DFT results

Task: estimate the PBEsol on r²SCAN geometries result for interstitial O (1.9 Å into the monoclinic HfO2(001) from the electrode's outer plane; nearest its centre are O at 0.0 Å, Al at 1.9 Å and Hf at 2.0 Å) in a stack of m-phase HfO2(001) contacted on both sides by Ti3AlC(001) (remark: atoms' shifts narrowly missed their lab check; one small model of the interface; the stack's own moments are left out).
Answer: defect-induced initial-state O 1s CLS of a single atom at 3.1 Å from the centre of the defect -0.01 eV, defect-induced initial-state Ti 2p CLS of a single atom at 3.2 Å from the centre of the defect -0.16 eV, initial-state O 1s BE shift due to the defect for the atom with the lower of 2 distinct values 3.4 Å from its center -0.08 eV, defect-induced O 1s core-level binding energy shift (initial-state approximation, mean of 2 atoms at 3.4 Å from the defect centre, higher-valued of 2 groups there) 0.02 eV, defect-induced initial-state Ti 2p CLS of a single atom at 3.5 Å from the centre of the defect 0.06 eV and defect-induced Hf 4f XPS binding energy shift in the initial-state approximation, averaged over 2 atoms located 3.7 Å from the center of the defect 0.01 eV

Q: What does PBEsol on HSE06 geometries give for a Ga dangling bond (backed by two As and one O) with Si in place of the Ga (charge +1; spin moment 1 μB; 0.5 Å into the In0.5Ga0.5As from the interface; nearest its centre are Si at 0.0 Å, O at 1.6 Å and As at 2.4 Å) in a stack of Al2O3 film on a cation-terminated (001) In0.5Ga0.5As substrate (remark: atoms' shifts narrowly missed their lab check; one small model of the interface; the alloy is an ordered stand-in; the defect has rebonded away from its first site)?
A: The defect-induced O 1s XPS binding energy shift in the initial-state approximation, averaged over 2 atoms located 3.8 Å from the center of the defect is 0.21 eV, the defect-induced initial-state O 1s CLS of a single atom at 3.9 Å from the centre of the defect is 0.22 eV, the defect-induced initial-state Ga 2p CLS of a single atom at 4.0 Å from the centre of the defect is 0.27 eV, the defect-induced initial-state In 3d CLS of a single atom at 4.1 Å from the centre of the defect is 0.24 eV, the defect-induced initial-state In 3d CLS of a single atom at 4.2 Å from the centre of the defect is 0.26 eV and the defect-induced initial-state Al 2p CLS of a single atom at 4.2 Å from the centre of the defect is 0.17 eV.

Q: What does PBEsol on HSE06 geometries give for a Si dangling bond (backed by three O) with B in place of the Si (charge 0; 4.1 Å into the amorphous SiO2 from the interface; nearest its centre are B at 0.0 Å, O at 1.4 Å and O at 1.4 Å) in a stack of SiO2 on (110) silicon (remark: atoms' shifts narrowly missed their lab check; one small model of the interface)?
A: The defect-induced initial-state O 1s CLS of a single atom at 4.0 Å from the centre of the defect is 0.00 eV.

Task: estimate the PBEsol on r²SCAN geometries result for interstitial O (2.5 Å into the monoclinic ZrO2(010) from the electrode's outer plane; nearest its centre are O at 0.0 Å, Ti at 1.7 Å and Zr at 2.3 Å) in a stack of m-ZrO2(010) with TiN(001) top and bottom electrodes and 5.5 additional O atoms per nm² (remark: atoms' shifts narrowly missed their lab check; one small model of the interface; includes a wider rearrangement of the stack; atoms move off their sites).
Answer: initial-state contribution to the defect-induced O 1s binding-energy shift ΔE_B of an individual atom 2.5 Å from the defect center (algebraically largest of 3 distinct shifts at that distance) 0.02 eV, defect-induced initial-state N 1s CLS of a single atom at 2.8 Å from the centre of the defect -0.33 eV, defect-induced initial-state O 1s CLS of a single atom at 2.8 Å from the centre of the defect -0.03 eV, defect-induced ΔE_B(O 1s) (initial state, one atom 3.0 Å from the defect center, 3rd highest of 3 distinct values there) -0.18 eV, defect-induced initial-state O 1s binding-energy shift for one atom 3.0 Å from the defect center (2nd highest value among 3 site types at that distance) -0.08 eV and initial-state contribution to the defect-induced O 1s binding-energy shift ΔE_B of an individual atom 3.0 Å from the defect center (algebraically largest of 3 distinct shifts at that distance) 0.26 eV

Q: What does PBEsol on HSE06 geometries give for an O vacancy with added H (charge +3; 4.7 Å into the amorphous Al2O3 from the interface; nearest its centre are H at 0.0 Å, O at 1.0 Å and O at 2.1 Å) in a stack of bilayer of a-Al2O3 on top of a-In3GaZn2O8 (remark: atoms' shifts narrowly missed their lab check; one small model of the interface; includes a wider rearrangement of the stack; atoms move off their sites; the passivant doesn't stay bonded at the defect)?
A: The defect-induced initial-state O 1s CLS of a single atom at 2.9 Å from the centre of the defect is 0.63 eV, the initial-state O 1s BE shift due to the defect for the atom with the lower of 2 distinct values 3.1 Å from its center is 0.15 eV, the defect-induced chemical shift of the oxygen 1s binding energy (initial state, one atom, higher-valued of 2 environments at 3.1 Å from the defect centre) is 0.27 eV, the defect-induced initial-state Al 2p CLS of a single atom at 3.1 Å from the centre of the defect is 0.36 eV, the defect-induced initial-state Al 2p CLS of a single atom at 3.2 Å from the centre of the defect is 0.75 eV and the defect-induced initial-state O 1s CLS of a single atom at 3.3 Å from the centre of the defect is 0.33 eV.

Q: What does PBEsol on HSE06 geometries give for an N vacancy with added Cl (charge +2; 1.9 Å into the amorphous SiO2 from the interface; nearest its centre are Cl at 0.0 Å, Si at 2.1 Å and Si at 2.2 Å) in a stack of Si3N4 capped with SiO2 (remark: atoms' shifts narrowly missed their lab check; one small model of the interface; atoms move off their sites)?
A: The defect-induced initial-state O 1s CLS of a single atom at 2.9 Å from the centre of the defect is 1.45 eV, the initial-state O 1s BE shift due to the defect for the atom with the lower of 2 distinct values 3.1 Å from its center is 0.89 eV, the defect-induced chemical shift of the oxygen 1s binding energy (initial state, one atom, higher-valued of 2 environments at 3.1 Å from the defect centre) is 1.16 eV, the initial-state N 1s BE shift due to the defect for the atom with the lower of 2 distinct values 3.2 Å from its center is 1.67 eV, the defect-induced chemical shift of the nitrogen 1s binding energy (initial state, one atom, higher-valued of 2 environments at 3.2 Å from the defect centre) is 1.85 eV and the defect-induced initial-state N 1s CLS of a single atom at 3.3 Å from the centre of the defect is 1.50 eV.

Q: What does PBEsol on HSE06 geometries give for interstitial H (charge -1; 0.1 Å into the amorphous Si4O5N2 from the interface; nearest its centre are H at 0.0 Å, Si at 1.5 Å and O at 2.4 Å) in a stack of Si4O5N2 on (001) silicon (remark: atoms' shifts narrowly missed their lab check; one small model of the interface)?
A: The initial-state O 1s BE shift due to the defect for the atom with the lower of 2 distinct values 3.1 Å from its center is -0.41 eV, the defect-induced chemical shift of the oxygen 1s binding energy (initial state, one atom, higher-valued of 2 environments at 3.1 Å from the defect centre) is -0.32 eV, the initial-state Si 2p BE shift due to the defect for the atom with the lower of 2 distinct values 3.1 Å from its center is -0.67 eV, the defect-induced chemical shift of the silicon 2p binding energy (initial state, one atom, higher-valued of 2 environments at 3.1 Å from the defect centre) is -0.22 eV, the initial-state O 1s BE shift due to the defect for the atom with the lower of 2 distinct values 3.2 Å from its center is -0.44 eV and the defect-induced chemical shift of the oxygen 1s binding energy (initial state, one atom, higher-valued of 2 environments at 3.2 Å from the defect centre) is -0.27 eV.

Q: What does PBEsol on HSE06 geometries give for an O vacancy with added S (charge 0; 0.7 Å into the amorphous InGaZnO4 from the interface; nearest its centre are S at 0.0 Å, Si at 2.1 Å and Ga at 2.3 Å) in a stack of bilayer of a-SiO2 on top of a-InGaZnO4 (remark: atoms' shifts narrowly missed their lab check; one small model of the interface)?
A: The defect-induced chemical shift of the oxygen 1s binding energy (initial state, one atom, higher-valued of 2 environments at 3.1 Å from the defect centre) is 0.07 eV, the defect-induced O 1s XPS binding energy shift in the initial-state approximation, averaged over 2 atoms located 3.2 Å from the center of the defect is 0.01 eV, the defect-induced initial-state Zn 2p CLS of a single atom at 3.2 Å from the centre of the defect is 0.08 eV, the defect-induced initial-state O 1s CLS of a single atom at 3.5 Å from the centre of the defect is -0.21 eV, the defect-induced initial-state Si 2p CLS of a single atom at 3.5 Å from the centre of the defect is 0.06 eV and the defect-induced initial-state Ga 2p CLS of a single atom at 3.6 Å from the centre of the defect is 0.02 eV.

Task: estimate the PBEsol on HSE06 geometries result for an O vacancy (charge 0; 2.8 Å into the amorphous Hf0.5Zr0.5O2 from the SiO2/Hf0.5Zr0.5O2 interface nearest the channel's lower face; nearest its centre are Hf at 2.1 Å, Zr at 2.1 Å and Zr at 2.3 Å) in a stack of Hf0.5Zr0.5O2/SiO2 (IL)/Si(001) (remark: atoms' shifts narrowly missed their lab check; one small model of the interface).
Answer: initial-state O 1s BE shift due to the defect for the atom with the lower of 2 distinct values 2.6 Å from its center 0.05 eV, defect-induced chemical shift of the oxygen 1s binding energy (initial state, one atom, higher-valued of 2 environments at 2.6 Å from the defect centre) 0.12 eV, defect-induced initial-state O 1s CLS of a single atom at 2.7 Å from the centre of the defect 0.09 eV, defect-induced initial-state O 1s CLS of a single atom at 2.9 Å from the centre of the defect 0.03 eV, defect-induced O 1s XPS binding energy shift in the initial-state approximation, averaged over 2 atoms located 3.0 Å from the center of the defect -0.01 eV and defect-induced initial-state O 1s CLS of a single atom at 3.4 Å from the centre of the defect -0.01 eV

Task: estimate the PBEsol on r²SCAN geometries result for Al on W's site (in the electrode's outer plane; nearest its centre are Al at 0.0 Å, O at 1.8 Å and W at 2.6 Å) in a stack of amorphous HfO2 between W(110) electrodes with 6.2 more O per nm² (remark: atoms' shifts narrowly missed their lab check; one small model of the interface; the stack has a lower, rebuilt form).
Answer: defect-induced initial-state O 1s CLS of a single atom at 1.8 Å from the centre of the defect -0.50 eV, defect-induced initial-state W 4f CLS of a single atom at 2.6 Å from the centre of the defect -0.18 eV, initial-state W 4f BE shift due to the defect for the atom with the lower of 2 distinct values 2.7 Å from its center -0.24 eV, defect-induced chemical shift of the tungsten 4f binding energy (initial state, one atom, higher-valued of 2 environments at 2.7 Å from the defect centre) -0.06 eV, initial-state W 4f BE shift due to the defect for the atom with the lower of 2 distinct values 2.8 Å from its center -0.19 eV and defect-induced chemical shift of the tungsten 4f binding energy (initial state, one atom, higher-valued of 2 environments at 2.8 Å from the defect centre) -0.04 eV

Q: What does PBEsol on HSE06 geometries give for an In dangling bond (backed by two As and one O) with Si in place of the In (charge +1; spin moment 1 μB; 0.1 Å into the InAs from the interface; nearest its centre are Si at 0.0 Å, O at 1.7 Å and O at 1.7 Å) in a stack of HfO2-covered, indium-terminated InAs(001) (remark: atoms' shifts narrowly missed their lab check; one small model of the interface)?
A: The defect-induced initial-state O 1s CLS of a single atom at 3.5 Å from the centre of the defect is 0.23 eV, the defect-induced initial-state Hf 4f CLS of a single atom at 3.5 Å from the centre of the defect is 0.51 eV, the defect-induced initial-state In 3d CLS of a single atom at 3.9 Å from the centre of the defect is 0.11 eV, the defect-induced initial-state O 1s CLS of a single atom at 3.9 Å from the centre of the defect is 0.27 eV, the defect-induced initial-state In 3d CLS of a single atom at 4.0 Å from the centre of the defect is 0.09 eV and the defect-induced initial-state Hf 4f CLS of a single atom at 4.0 Å from the centre of the defect is 0.18 eV.